{"formula": "MoPtSe₂Te₂", "sg": "No. 8", "xc": "r2SCAN+rVV10", "calculated energy band gap [eV]": 0.00}
{"formula": "LaSc₃Co₄Ge₂Si₂", "sg": "No. 107", "case": "-3% biaxial strain in the (001) plane, other dimensions held", "xc": "GGA-PBEsol", "near-Fermi-level density of states (DOS, window half-width ≈ 0.4 eV) [states/eV per atom]": 0.788, "elastic strain energy [meV/atom]": 24.38, "mean biaxial stress (tension positive) [GPa]": -8.759}
{"formula": "MgCu2GeSe4", "sg": "I-42m", "xc": "PET-MAD-S 1.6 (machine-learned potential)", "G_VRH [GPa]": 22.21, "Young's modulus (Voigt–Reuss–Hill average) [GPa]": 59.23, "c11 [GPa]": 77.18, "c12 [GPa]": 52.60, "c13 [GPa]": 49.70, "c33 [GPa]": 75.13}
{"formula": "V₅RuGe₂", "sg": "No. 115", "case": "-1.6% uniaxial strain along [100]", "xc": "r2SCAN+SOC", "near-Fermi-level density of states (DOS, window half-width ≈ 0.2 eV) [states/eV per atom]": 0.516, "elastic strain energy [meV/atom]": 3.605, "uniaxial stress σ (positive in tension) [GPa]": -5.584}
{"formula": "rutile VO₂", "sg": "No. 136", "case": "+0.75% shear strain between [110] and [001]", "xc": "HSE", "maximum local spin moment [μB]": 1.021}
{"formula": "ordered PbS₀.₅Se₀.₅", "case": "sheet, +1.6% biaxial strain in its plane", "xc": "r²SCAN", "electron band mass [m0]": 0.19}
{"formula": "NaLaZr2O6", "sg": "R3", "case": "-2.25% uniaxial strain along [1-100], other dimensions held", "xc": "GGA-PBEsol", "electron band mass [m0]": 1.29}
{"formula": "C29H23OP", "sg": "Cc", "case": "at 1 GPa", "xc": "rVV10", "remark": "doubtful", "electron band mass [m0]": 6.26}